compound  system  method  remark  result
intermediate in the aqueous cleavage of the Si-O bond of Si(OH)2-O in the ring Si(OH)2O(SiH2O) (a cluster model of strained SiO2) by F⁻ with NH4⁺  3 further explicit waters, etchant at 1 mol/L, its parts already together, associative path; at this point: adduct  B3LYP-D4/C-PCM  -  Si–O distance to the leaving group 1.883 angstrom; new Si–F bond length 1.684 angstrom; angle subtended at the central atom by the added group and the leaving group 171 deg
the reaction SiH2Cl2* → SiH2Cl* + Cl* on Si-terminated Mo3Si(110) precovered with 5.9 I per nm²  1.35 nm² cell  r2SCAN+rVV10//rev-vdW-DF2  the same calculation in rev-vdW-DF2 missed its lab check on clean surfaces' barriers; the saddle has no imaginary mode on a rigid slab; the layer rearranges into a higher form than its reference, and a lower one may exist; DFT didn't follow the whole path  reverse activation barrier from the separately adsorbed products 0.58 eV